When a free-standing 2.96 nm thick (110) film of Rh (space group Fm-3m) (22 atomic layers) is calculated with PBEsol + non-self-consistent spin-orbit coupling on rescaled r2SCAN geometries (remark: functionals differ widely on its moments), the g(E$_{F}$), electronic density of states per atom at the Fermi level is 1.37 states/(eV atom). When the band of the S-C stretch of CH2 bonded to C and S (one mode per cell) at the reacting site after the step EtSH → SEt* + H* (EtSH dissociates at a bond to H) on clean Mo(110) (slab model with a cell area of 1.1 nm²) is calculated with GGA-PBEsol (remark: not checked against measurements; the product may have lower forms), the I$_{IR}$ per cell (E ⊥ surface) is 1.3 km/mol. When the reaction Al(CH3CH(CH2)CH3)(Cp)* → Al(Cp)* + CH3CH(CH2)CH3* on Al-terminated D023-ZrAl3(110) is calculated with RPBE//rev-vdW-DF2 (remark: no saddle, as the path falls straight to the products), the maximum energy along the proposed reaction path, relative to the adsorbed reactant is 0.01 eV. We ran DD-r2SCAN on a barium-on-zirconium substitution in monoclinic zirconia (space group #14) (M$_{tot}$ = 1 μ_B at q = +1, M$_{tot}$ = 0 μ_B at q = 0) (remark: the same atoms are lower as another defect; the host also self-traps holes; such values missed their lab check) and found that its vertical absorption energy for exciting a valence band electron to the defect at charge +1 is 2.60 eV. When hydrogen at an interstitial site neighboring a vacancy on the gallium sublattice in β-gallium oxide (4-fold O-coordinated Ga site, mean distance 1.84 Å, total magnetic moment 1 μB for q = +1 and 2 μB for q = 0, metastable configuration for q = +1) is calculated with DD-r2SCAN (remark: may be a broken-symmetry spin state; one charge is never the lowest (negative U); the spin is unsure; the host also self-traps holes; such values missed their lab check), the vertical photoluminescence energy for hole capture at charge 0 is 0.39 eV and the vertical absorption energy for exciting a valence band electron to the defect at charge +1 is 3.18 eV. When Ti on Ga's site in CuAu-I ordered InGaAs2 (space group P-4m2) (net spin 0 μB at charge +1 and 1 μB at charge 0) is calculated with DD-r2SCAN (remark: such values missed their lab check), the emission FWHM at 0 K for electron capture in charge state +1 is 0.13 eV and the emission linewidth at 0 K for hole capture by the 0 charge state is 0.13 eV. We ran binary-encounter-Bethe (BEB) theory on G0W0 levels//ωB97X-D3(BJ) on gaseous S(OH) (name: hydroxosulfur) (remark: not checked against measurements) and found that its total electron-impact ionization cross section Q$_{ion}$(70 eV) is 5.63 Å², its total electron-impact ionization cross section Q$_{ion}$(100 eV) is 5.48 Å², its total electron-impact ionization cross section Q$_{ion}$(200 eV) is 4.36 Å², its total electron-impact ionization cross section Q$_{ion}$(500 eV) is 2.57 Å² and its total electron-impact ionization cross section Q$_{ion}$(1000 eV) is 1.56 Å². We ran r²SCAN on an O atom (bonded to 4 Zn; 3.00 Å from the defect) at an O vacancy (charge 0; the missing O was bonded to 1 Ga and 2 Zn; nearest metals Ga at 1.5 Å, Zn at 1.5 Å, Zn at 1.8 Å, Ga at 3.1 Å and Zn at 3.2 Å) in amorphous Ga-Zn-O with Ga:Zn = 1:5 (remark: such values missed their lab check; a learned potential made the glass) and found that its nuclear quadrupole coupling constant C_Q of ¹⁷O is -2.02 MHz and its EFG asymmetry parameter η is 0.18. We ran HISS on a regular O atom near the interface of SiO2 on 4H-SiC(1-100) (1.2 Å into the amorphous SiO2 from interface 2, total charge +1, reaction: H in a bond of the channel → H on the interface's O) (remark: one path at one site in one model; not checked against measurements) and found that its activation energy of the forward reaction is 1.56 eV, its E$_{a}$,rev is 2.35 eV and its energy change of the reaction (products minus reactants) is -0.79 eV. We ran LAK on r2SCAN geometries on an O atom (bonded to 1 Ga and 3 Zn at 1.85 to 2.45 Å) in a-In–Ga–Zn–O with cation ratio In:Ga:Zn = 1:3:6 (pristine structure from quench run 8) (remark: such values missed their lab check; a learned potential made the glass) and found that its nuclear quadrupole coupling constant C_Q of ¹⁷O is 2.40 MHz. When a vacancy on the calcium sublattice neighboring a lanthanum-on-calcium substitution in fluorite calcium fluoride (charge state -1) is calculated with r²SCAN (remark: such values missed their lab check, which had only other elements), the ΔE$_{B}$(Ca 2p) relative to the perfect crystal (initial state, mean of 3 atoms 5.0 Å from the defect centre) is -0.66 eV. When the splitting of Al(CH$_{3}$)$_{2}$Cl* into Al(CH$_{3}$)Cl* and CH$_{3}$* on the NiAl(100) surface with aluminum as the outermost layer is calculated with harmonic transition-state theory on optB88-vdW//rev-vdW-DF2 (remark: the same calculation in rev-vdW-DF2 missed its lab check on barriers; it probably has a faster way to split), the lg(k$_{fwd}$/s⁻¹) at 200 °C is 12.4, the lg(k$_{fwd}$/s⁻¹) at 300 °C is 12.4, the lg(k$_{fwd}$/s⁻¹) at 400 °C is 12.4, the common logarithm of the rate constant of the back reaction in s⁻¹ per site, at 300 °C and unit coverages is 7.4 and the log₁₀ of the surface reaction probability per collision from the gas phase at 300 °C is 0.0.